rhombohedral AlBN2 in R3m, rhombohedral by DFT (r2SCAN) → calculated energy gap 3.8 eV